Computed values

Calculations on a (010)-oriented o-P2O5 surface (top layer half a plane of O, then O and P, from the bulk band edges) with r2SCAN yield an electron affinity of 3.96 eV.
Calculations on the (101) surface of Ba3Hf2S7 (I4/mmm) (ending in half a plane of S over HfS, S and Ba, from the bulk band edges) with r2SCAN+rVV10 yield an electron affinity of 4.31 eV.
Calculations on a (11-1)-oriented monoclinic Na4P4O8N4H4·2H2O surface (C2/c, #15) (top layer H (out of PONH3), then OH (out of NaO2NH2), H (out of NaO2H), O, NaO2 (out of NaO2H), NaONH (out of NaO2NH2), PH, Na, PONH2 (out of PONH3) and NaPO, from the bulk band edges) with r2SCAN yield an electron affinity of 0.68 eV.
With r2SCAN, we obtain for a (101)-oriented tetragonal Cl2 O3 Si1 Sr2 surface (I4/m, #87) (top layer half a plane of Cl, then Sr, OCl, Sr, Cl, O, half a plane of Cl and SrSi, from the bulk band edges) an electron affinity of 1.89 eV.
With r2SCAN, we obtain for a (011)-oriented monoclinic Cs2 Na3 O4 Tl1 surface (P21/c, #14) (top layer O, then Na, from the bulk band edges) an electron affinity of 1.33 eV.
Calculations on the (110) surface of In3(PO4)2 (I-43d) (ending in half a plane of O over O (out of PO3), half a plane of In2P2O4, PO2 (out of PO3), half a plane of O and In4O2, from the bulk band edges) with r2SCAN yield an electron affinity of 3.87 eV.
Calculations on the (110) surface of La3NbO7 (Pnma) (ending in half a plane of O over O, O, 2 O, 2 O, 2 La, La2Nb2, 2 La, 2 O, 2 O, O, O, 2 O and O, from the bulk band edges) with HSE06 yield an electron affinity of 2.34 eV.
Calculations on a (001)-oriented orthorhombic Ga2 Sr1 Te4 surface (Cccm, #66) (top layer half a plane of Sr, then Te, from the bulk band edges) with HSE06 yield an electron affinity of 3.17 eV.
Calculations on a (10-10)-oriented trigonal Fe1 La1 N2 surface (P3121, #152) (top layer N, then LaFe, from the bulk band edges) with r2SCAN yield an electron affinity of 2.50 eV.
With r2SCAN, we obtain for the (10-11) surface of Cu3VTe3S (R3m) (ending in half a plane of Cu over Te, from the bulk band edges) an electron affinity of 3.68 eV.
Calculations on a (100)-oriented tetragonal ZrO2 surface (top layer half a plane of ZrO2, then ZrO2, from the bulk band edges) with r2SCAN yield an electron affinity of 1.99 eV. In the lab, ZrO2 (phase not stated) shows an electron affinity of 2.5 eV.
With HSE06, we obtain for a (010)-oriented orthorhombic Ca3 N3 V1 surface (Cmcm, #63) (top layer 3 Ca, then 3 N, from the bulk band edges) an electron affinity of 0.84 eV.